Calculated properties

| Compound | Space group | Case | Functional | Remark | Result |
|---|---|---|---|---|---|
| ordered Al₀.₂₅In₀.₂₅Ga₀.₅P₀.₂₅Sb₀.₇₅ | #1 | - | LDA | - | average volume per atom 27.2 Å³/atom |
| W3Si2 | P4/mbm | - | PET-OMat-S (machine-learned potential) | - | average volume per atom 14.6 Å³/atom |
| Pt₂Sn₃ | #11 | - | PBEsol | - | electronic DOS in a window of about ±0.2 eV centered on the Fermi energy 0.337 states/eV per atom |
| NaHg₂InS₄ | #8 | on the lattice of AgHg2InS4 | AM05 | - | computed E_gap 0.74 eV |
| TaW₄TiN₆ | #187 | - | MACE-MPA-0 (machine-learned potential) | - | lowest q = 0 optical phonon frequency ν_opt (minus sign if imaginary) 46.77 cm⁻¹ |
| NaLaIn2I6 | R3 | -1.5% uniaxial strain along [0001] | r²SCAN | - | average volume per atom 45.1 Å³/atom |
| WAs | #109 | - | PBEsol | - | electronic DOS in a window of about ±0.2 eV centered on the Fermi energy 0.635 states/eV per atom; mean Fermi velocity ⟨v_F⟩ 4.110 10⁵ m/s |
| MoRh8 | I4/mmm | -3% biaxial strain in the (001) plane, other dimensions held | r²SCAN | - | computed E_gap 0.00 eV |
| palmierite-type Ba3Nb2O8 | R-3m | - | LDA | - | computed E_gap 4.38 eV |
| MoRuCoAl | #47 | - | LDA | - | bulk modulus B 251 GPa |
| Sr₂NiF₆ | #164 | - | PBEsol | - | highest spin moment of any atom 1.658 Bohr magnetons |
| LaInCl₆ | #15 | - | rev-vdW-DF2 | - | density 3.195 g/cm³; average nearest-neighbour interatomic distance 2.633 Å; lattice constant a 12.05 Å; lattice constant b 12.25 Å; c lattice constant 6.662 Å; conventional unit-cell parameter β 99.68 deg |
| lutetium orthophosphate | #141 | on the lattice of LuSbO4 | HSE06 | - | average nearest-neighbour interatomic distance 1.723 Å; mean distance between the phosphorus site and the 4 closest atoms 1.576 Å |
| EuCu₄Sn₂ | #140 | - | r²SCAN | - | heat of formation -0.26 eV/atom |
| Nb6GeSb | Pm-3 | - | PBEsol | - | average volume per atom 17.3 Å³/atom |
| Mn2Pt2Ni5 | C2/m | - | PBEsol+DMFT | - | computed E_gap 0.00 eV |
| Pb₂BiNbO₆ | #146 | - | LDA | doubtful: it includes the strain energy of another functional's geometry | heat of formation -1.94 eV/atom |
| IrSnS₄ | #10 | - | r2SCAN+D3(BJ) | - | average distance from the S site to the atoms in its nearest-neighbour shell 2.454 Å |
| antiperovskite La3InN | Pm-3m | +1.5% biaxial strain in the (001) plane | AM05 | - | electronic DOS in a window of about ±0.2 eV centered on the Fermi energy 0.525 states/eV per atom; energy difference ΔE with respect to the unstrained lattice 5.711 meV per atom; direction-averaged in-plane stress σ_ip (positive for tension) 2.263 GPa |
| Zr2InTe4 | P2/m | - | SG4 | - | electronic DOS in a window of about ±0.2 eV centered on the Fermi energy 0.463 states/eV per atom |
| TaVSi6C8 | Pm | +3% uniaxial strain along [100] | MACE-MPA-0 (machine-learned potential) | - | average volume per atom 11.3 Å³/atom |
| LaMnPdSb₂ | #129 | - | r²SCAN | - | net spin moment 0.80 μ_B/atom |
| HfTi₂PtSe₈ | #10 | +3.6% shear strain between [100] and [010] | HSE06 | doubtful | computed min. direct gap 0.378 eV |
| In3GaAs3Bi | P4/mmm | - | LDA | - | average volume per atom 23.0 Å³/atom |